HSE06 on r2SCAN geometries gives an O atom (bonded to 1 In, 1 Ga and 2 Zn; 2.61 Å from the defect) at an O vacancy (charge +2; the missing O was bonded to 1 In and 2 Ga; nearest metals In at 2.3 Å, Ga at 2.5 Å, Zn at 2.9 Å, Ga at 3.1 Å and Ga at 3.5 Å) in low-density non-crystalline InGaZnO4 (mass density 5.53 g/cm³) (remark: such values missed their lab check; a learned potential made the glass) a quadrupole coupling C_Q of ¹⁷O of 1.82 MHz.